According to r2SCAN+rVV10 on rescaled PBEsol geometries, the Mo impurity on the (100) surface of Cu (Fm-3m, No. 225) (Mo adsorbed on the terrace of unreconstructed stepped (9 -1 1), with 11.4 Å terraces and step edges parallel to [011], one adatom every 7.6 Å along the step direction) (remark: relaxed with another moment than this method's) has a local magnetic moment on Mo of 3.5 Bohr magnetons.
According to HSE06 on r2SCAN geometries, a Zn atom (bonded to 4 O; 3.86 Å from the defect) at interstitial H (charge -1; as H on metal; nearest metals Zn at 1.7 Å, Zn at 1.9 Å, Zn at 2.3 Å, Zn at 2.6 Å and Zn at 3.1 Å) in amorphous In-Zn oxide (In:Zn = 1:5) (remark: such values missed their lab check; a learned potential made the glass; usually not the lowest form at this charge) has a C_Q(⁶⁷Zn) of 29.8 MHz.
At the rev-vdW-DF2//r2SCAN+rVV10 level, the reaction AlCH3(g) + H* → AlH(CH3)* (insertion in a surface bond) at a surface C atom on H-covered 4H-SiC(000-1) (0.98 nm² cell) (remark: not checked against measurements) shows a forward reaction barrier from the adsorbed state of 1.68 eV, an E_TS − E(separated reactants) of 1.43 eV, a reverse barrier height E_b,rev of 3.00 eV and an E_a,overall (largest energy increase from any state to a later one) of 1.68 eV.
According to transition-state theory on r2SCAN+rVV10, bis(ethylbenzene)molybdenum adsorbed on a full inhibitor layer of butanal (bound by butanal → C4H7O* + ½ H2; 4.0 per nm²), less one molecule per cell, on W(110) (clean surface) (lateral cell area 1.48 nm², under 10 Pa of gas) (remark: not checked against measurements; with estimated vibrations) has a log10 of the fractional coverage of physisorbed or chemisorbed intact molecules in equilibrium with the gas at 250 °C, not counting reactions of -4.7.
At the DFT-r2SCAN level, the As_C-Mg_C complex in cubic diamond (C) (charge-state-specific ground-state geometry) shows a defect relaxation volume for q = 0 of 19.0 Å^3, a rate of change of formation energy with (001) in-plane biaxial tensile strain at charge 0 of -953 meV/%, a strain derivative of the defect formation energy for uniaxial stress along [110] (tensile strain positive), charge state 0, minimum over defect orientations of -616 meV/% and a strain sensitivity of the defect formation energy under [110] uniaxial tensile stress, signed maximum over orientations (q = 0) of -324 meV/%.
According to DFT-HSE06, the point defect Pt_Si in beta-Si3N4 (P63/m, No. 176) (charge -3, spin 1/2, about C1 symmetry, nucleus: N with 3 Si at 1.72 to 1.77 Å, 3.13 Å from the atom with the most spin) has a ¹⁴N principal hyperfine coupling constant (smallest in magnitude) of 5.70 MHz, an intermediate-magnitude principal value of the ¹⁴N hyperfine tensor of 5.72 MHz, a largest-magnitude principal component of the nitrogen-14 hyperfine interaction of 10.4 MHz and a part of the ¹⁴N hyperfine constant a_iso due to core-electron spin polarization of -1.36 MHz.
At the B2GP-PLYP-D3(BJ)//ωB97X-D3(BJ) level, gaseous As(CF3) (name: (trifluoromethyl)arsenic) (remark: not checked against measurements) shows an IP_vert of 9.98 eV, an adiabatic ionization potential with rearrangement of the cation of 8.61 eV, an EA_vert of 1.58 eV, an EA (adiabatic) of 1.70 eV and a VDE (anion) of 1.81 eV.
According to rev-vdW-DF2, zinc incorporated at one Si lattice site 1.4 Å beneath the NiSi2(111) surface (Si-terminated) has a Zn z-coordinate relative to the top atoms of the clean slab (positive towards vacuum) of -1.48 Å, a Zn off-centering distance of 0.04 Å, a nearest-neighbor Zn–Ni distance of 2.43 Å, a nearest-neighbor Zn–Si distance of 2.65 Å, a Bader charge on Zn of 0.27 e and a maximum relaxation distance of any host atom of 0.13 Å.